Simulation summary

| Formula | Space group | System | experiment | Theory | Remark | Result |
|---|---|---|---|---|---|---|
| MgO₃Si ilmenite | - | H_O center, 1 out of 42 | - | r2SCAN | doubtful: the cell isn't fully relaxed | substitution energy 7.65 eV |
| CGe₂La₂NZn₄ | C2/m, monoclinic | - | - | PBEsol | - | formation energy -0.35 eV/atom |
| MgZnS2 | P3m1 | - | - | mBEEF | - | calculated band gap 3.32 eV |
| BaCrO₄ (001) | Cmcm, orthorhombic | slab thickness = 15.9 Å | - | optB88-vdW | doubtful: it includes the strain energy of another functional's geometry | surface energy 0.39 J/m2 |
| H₄La₂Te | R3̄m, rhombohedral | P_Te center, 25% P-doped | - | HSE06 | - | net spin moment of the cell 1 μB; largest spin moment on one atom 0.319 μB |
| BaBi₄Ca₄S₂Sr₃ | Amm2, orthorhombic | - | - | HSE06 | - | mean distance from Ba to its nearest neighbour 3.177 Å |
| pyrochlore Lu₂O₇Ru₂ | - | Mo_Ru center, 1 out of 8 | - | r2SCAN | - | substitution energy -2.74 eV |
| BaIn₃Ru | Pm3̄m, cubic | V_Ru⁰ center, cell size N_atoms = 40 | - | r2SCAN+SOC | - | density of states within about 0.4 eV of the Fermi level 0.484 states/eV per atom |
| ordered ZnS₀.₆Te₀.₄ | R3m, rhombohedral | P_S center (site 3 of 3), 1 out of 12 | - | r2SCAN+D3(BJ) | - | substitution energy 1.72 eV |
| FeRhCoGa | F-43m | - | - | PBEsol | - | density of states within about 0.2 eV of the Fermi level 0.620 states/eV per atom; mean Fermi velocity 3.116 10⁵ m/s; spin polarisation near the Fermi level -31.10 %; shear modulus (Hill average) 67.88 GPa; Young's modulus (Hill average) 183.9 GPa; elastic constant C11 248.7 GPa |
| ordered Ta₀.₇₅Nb₀.₂₅W | Pmmm, orthorhombic | V_Ta⁰ center (site 2 of 2), cell size N_atoms = 32 | - | rSCAN | - | density of states within about 0.4 eV of the Fermi level 0.761 states/eV per atom |
| BaYIn2 | P4/mmm | neutral In vacancy, 32-atom cell | - | r2SCAN | - | mean outward shift of the defect site's first shell of neighbours -0.029 Å; largest shift of a host atom 0.101 Å |
| Ta2WSe4Te2 | P3m1 | As substituting for Se (site 2 of 4), 1 in 16 | - | rVV10 | - | substitution energy 1.54 eV |
| NiCuAl | I4mm | - | - | PBEsol | - | volume 11.7 Å³/atom |
| anatase HfO₂ (110) | - | slab thickness = 7.0 Å | bulk HfO2 (phase not stated): smallest direct gap = 5.9 eV | HSE06@PBE | - | calculated smallest direct gap 5.091 eV |
| GeSe₂Te₃Y₆ (010) | C2/m, monoclinic | slab thickness = 6.2 Å | - | r2SCAN+SOC | - | work function 2.70 eV |
| Ca3Pd2In3Ge | P31m | neutral Ca interstitial, 27-atom cell, from the pure elements | - | vdW-DF2 | doubtful: it includes the strain energy of another functional's geometry | formation energy 4.00 eV |
| AuC₂SiTa₄ | P6̄m2, hexagonal | - | - | PBEsol | - | density of states within about 0.2 eV of the Fermi level 0.462 states/eV per atom; shear modulus (Hill average) 92.70 GPa; Young's modulus (Hill average) 245.8 GPa; elastic constant C11 325.8 GPa; elastic constant C12 155.5 GPa; elastic constant C13 207.5 GPa |
| CaScGa | P4/nmm | - | - | r2SCAN | doubtful: the average over energy may be far from the value at the Fermi level itself, and can even change the other way | density of states within about 0.4 eV of the Fermi level 0.543 states/eV per atom |
| Ag₂O₄P (001) | Fddd, orthorhombic | slab thickness = 11.8 Å | - | HSEsol | - | calculated band gap 0.00 eV |
| D019 Ir₃W | - | Sb_W center, 16.7% Sb-doped | - | HSE12 | - | density of states within about 0.4 eV of the Fermi level 0.376 states/eV per atom |
| GaRhZn₂ (0001) | P6₃/mmc, hexagonal | slab thickness = 7.9 Å | - | PET-OMat-S (machine-learned potential) | - | surface energy 0.93 J/m2 |
| CHfN₃Zr₃ (110) | P4mm, tetragonal | slab thickness = 6.9 Å | - | HSE06 | - | calculated band gap 0.00 eV |
| CoMoRhTa | Fmmm, orthorhombic | - | - | PBEsol | - | formation energy -0.20 eV/atom |